Calculated properties

| Crystal | Space group | Case | Functional | Shortest H–B separation, defect charge +1 [Å] | Displacement of H from the lattice site in charge state +1 [Å] | Shortest H–B separation, defect charge 0 [Å] | Displacement of H from the lattice site in charge state 0 [Å] | Shortest H–B separation, defect charge -1 [Å] | Displacement of H from the lattice site in charge state -1 [Å] |
|---|---|---|---|---|---|---|---|---|---|
| B4C | Cm | H_C, lattice site of multiplicity 2 and Wyckoff letter a, bonded to 4 B, bond lengths averaging 1.56 Å | DD-RSH-CAM | 1.26 | 0.89 | 1.31 | 0.92 | 1.25 | 0.94 |